We ran vdW-DF-cx on a neutral Sb vacancy (next to 2 S and 4 Te) in Sb6S2Te7 in P-1 (30-atom cell, from the pure elements) (remark: doubtful: it includes the strain energy of another functional's geometry) and found that its formation energy E_f is 1.46 eV.
We ran GGA-PBEsol on a neutral missing Al atom (13-fold site) in VNi2Al3 in P4/mmm, no. 123 (supercell size: 24 atoms, reference: pure elements) and found that its formation energy E_f is 3.02 eV.
We ran r²SCAN on a neutral O interstitial in YRh3Cu2 in P6/mmm, no. 191 (supercell size: 36 atoms, reference: pure elements) and found that its formation energy E_f is -2.04 eV.
When a neutral missing Nb atom in NbRu3Al2 in P4/mmm, no. 123 (supercell size: 24 atoms, reference: pure elements) is calculated with r2SCAN+SOC (remark: doubtful), the formation energy E_f is 4.38 eV.
We ran r²SCAN on neutral antisite Ca on the Pb sublattice in CaPtPb2O6 in Cmmm, no. 65 (supercell size: 30 atoms, reference: pure elements) and found that its formation energy E_f is -3.45 eV.
When a neutral missing P atom (site 3 of 4) in Fe3CoP4 in Pm, no. 6 (supercell size: 32 atoms, reference: pure elements) is calculated with r²SCAN (remark: doubtful: it includes the strain energy of another functional's geometry), the formation energy E_f is 2.66 eV.
We ran r2SCAN+SOC on a neutral missing Pd atom in Ir2PdSi2 in P4/mbm, no. 127 (supercell size: 40 atoms, reference: pure elements) (remark: doubtful: it includes the strain energy of another functional's geometry) and found that its formation energy E_f is 0.61 eV.
We ran SCAN+rVV10 on a neutral C interstitial in W5Mo7 in P2/m, no. 10 (24-atom supercell, W-rich conditions) (remark: doubtful: it includes the strain energy of another functional's geometry) and found that its formation energy E_f is 1.67 eV.
When a neutral missing Fe atom in Mg2FeRh4Ge in P4/mmm, no. 123 (supercell size: 32 atoms, reference: pure elements) is calculated with r²SCAN, the formation energy E_f is 2.71 eV.
We ran WC on a neutral missing Ti atom (site 3 of 3) in TaTi5O12 in C2/m, no. 12 (supercell size: 36 atoms, reference: pure elements) (remark: doubtful: it includes the strain energy of another functional's geometry) and found that its formation energy E_f is 9.50 eV.
We ran SevenNet-0+D3(BJ) (machine-learned potential) on a neutral missing Hg atom (site 3 of 3) in Hg3ZnSe2Te2 in R3m, no. 160 (supercell size: 32 atoms, reference: pure elements) and found that its formation energy E_f is 0.39 eV.
We ran LDA on a neutral missing Cd atom (site 3 of 4) in Cd4Hg2Se3Te3 in P3m1, no. 156 (supercell size: 36 atoms, reference: pure elements) (remark: doubtful: it includes the strain energy of another functional's geometry) and found that its formation energy E_f is 3.38 eV.
When a neutral C interstitial in ScHfZr2N4 in P2/m (32-atom cell, from the pure elements) is calculated with r²SCAN, the formation energy E_f is 4.39 eV.
We ran HSE on a neutral In vacancy (site 1 of 3) in In3Ga5N8 in Pm (32-atom cell, from the pure elements) and found that its formation energy E_f is 5.90 eV.
We ran r²SCAN on a neutral Zn vacancy (site 1 of 2) in Sr4Pd5Zn3 in P-6m2 (36-atom cell, from the pure elements) and found that its formation energy E_f is 1.02 eV.
We ran LDA on the neutral Se self-interstitial in Ta3MoS6Se2 in Imm2, no. 44 (supercell size: 24 atoms, reference: pure elements) (remark: doubtful: it includes the strain energy of another functional's geometry) and found that its formation energy E_f is 1.44 eV.
We ran BLYP on a neutral missing Sn atom (3-fold site) in Sn2O3 in C2/m, no. 12 (30-atom supercell, O-rich conditions) (remark: doubtful: it includes the strain energy of another functional's geometry) and found that its formation energy E_f is -0.33 eV.
When a neutral Al interstitial in Ga6Al2NP7 in Cm (48-atom cell, from the pure elements) is calculated with GGA-PBEsol, the formation energy E_f is 3.23 eV.
When neutral antisite Ti on the Mo sublattice in Ti3Mo2Al in P4/mmm, no. 123 (supercell size: 24 atoms, reference: pure elements) is calculated with r²SCAN, the formation energy E_f is 0.14 eV.
We ran PET-OMat-S (machine-learned potential) on a neutral Zn vacancy in CaCu2Zn3 in P6/mmm (36-atom cell, from the pure elements) and found that its formation energy E_f is 1.05 eV.
When a neutral missing Se atom (site 3 of 6) in β-KP2SbSe6 in P21, no. 4 (supercell size: 40 atoms, reference: pure elements) is calculated with GGA-PBEsol, the formation energy E_f is 0.83 eV.
We ran MACE-MPA-0 (machine-learned potential) on a neutral missing Te atom (next to 1 Ag and 3 Ga) in AgGaTe2 in R3m, no. 160 (supercell size: 28 atoms, reference: pure elements) and found that its formation energy E_f is 1.87 eV.
We ran r²SCAN on neutral antisite Pt on the Se sublattice in La2PtSe in P63/mmc, no. 194 (supercell size: 32 atoms, reference: pure elements) and found that its formation energy E_f is 2.40 eV.
We ran LDA on neutral antisite Te on the Ti sublattice in TiTe2 in R-3m, no. 166 (36-atom supercell, Ti-rich conditions) (remark: doubtful: it includes the strain energy of another functional's geometry) and found that its formation energy E_f is 4.07 eV.
When a neutral H interstitial in Pb4Cd3SeTe6 in P-1, no. 2 (supercell size: 28 atoms, reference: pure elements) is calculated with r²SCAN, the formation energy E_f is 1.33 eV.
When a neutral Cu vacancy (13-fold site) in TaCu3 in P4/mmm (32-atom cell, Cu-rich) is calculated with rMS-RPBEl (remark: doubtful: it includes the strain energy of another functional's geometry), the formation energy E_f is 1.42 eV.
When a neutral missing Au atom in Au2Ag5Al in Pbam, no. 55 (supercell size: 32 atoms, reference: pure elements) is calculated with r2SCAN-L (remark: doubtful: it includes the strain energy of another functional's geometry), the formation energy E_f is 0.87 eV.
We ran r2SCAN+rVV10 on a neutral missing Fe atom in Ta2RuFe3 in P63/mmc, no. 194 (supercell size: 36 atoms, reference: pure elements) (remark: doubtful: it includes the strain energy of another functional's geometry) and found that its formation energy E_f is 2.10 eV.
When a neutral missing Cd atom (site 1 of 5) in Cd5ZnS3Se3 in P3m1, no. 156 (supercell size: 36 atoms, reference: pure elements) is calculated with LDA (remark: doubtful: it includes the strain energy of another functional's geometry), the formation energy E_f is 3.89 eV.
We ran GGA-PBEsol on a neutral H interstitial in Cu3BiO4 in Pm-3n (32-atom cell, from the pure elements) and found that its formation energy E_f is 0.17 eV.
We ran GAM on a neutral missing Mg atom (site 3 of 3) in Mg5In in Cmmm, no. 65 (36-atom supercell, In-rich conditions) (remark: doubtful: it includes the strain energy of another functional's geometry) and found that its formation energy E_f is 1.67 eV.
We ran SG4 on a neutral missing S atom (site 3 of 5) in a sheet of Pt3TeS5 (supercell size: 27 atoms, reference: pure elements) (remark: doubtful: it includes the strain energy of another functional's geometry) and found that its formation energy E_f is 1.97 eV.